- half-Heusler LiMgSb(111) slab: r2SCAN (remark: may be polar) surface energy γ 0.6 J/m^2
- Al₄Sb₂Te₃(100) slab [#44]: r²SCAN+rVV10 surface energy γ 0.6 J/m^2
- Ti₂MnCo₃(0001) slab [#166]: r2SCAN surface energy γ 2.5 J/m^2
- Tb₂TeS₂(103) slab [#71]: r2SCAN surface energy γ 0.5 J/m^2